Computed values

According to harmonic transition-state theory on optB88-vdW//rev-vdW-DF2, the Langmuir–Hinshelwood step RuF5* + SiH3* → RuF4* + SiH3F* on Ru(0001) (remark: the same calculation in rev-vdW-DF2 missed its lab check on barriers; a lower path, on which other bonds change too, may exist; a reactant or product has no intact minimum; further bonds break past the saddle) has a log10 of the forward rate constant in s⁻¹ (200 °C, per site at unit coverages) of 3.7, a log10 of the forward rate constant in s⁻¹ (300 °C, per site at unit coverages) of 5.2 and a log10 of the forward rate constant in s⁻¹ (400 °C, per site at unit coverages) of 6.2.